First-principles data

At the HSE06 level, an ultrathin sheet of InS (2L, θ = 180°, S atop In) shows an electron affinity (EA) of 4.30 eV.
According to PBE+D3(BJ), an ultrathin sheet of InSe (parallel-stacked bilayer, Se on top of Se) has an electron affinity (EA) of 4.53 eV.
At the PBE+D3(BJ) level, an ultrathin sheet of BiSbSeTe2 (2L, θ = 180°, Te atop Sb) shows a cell parameter a of 4.211 angstrom, a mean nearest-neighbour (NN) spacing of 3.007 angstrom, a thickness excluding van der Waals radii of 17.22 angstrom and a center-to-center interlayer distance of 10.04 angstrom.
At the PET-OMat-S+D3(BJ) (machine-learned potential) level, an ultrathin sheet of InAlO3 (2L, θ = 180°, O atop O) shows a binding energy per unit area between the two layers of 0.216 J/m².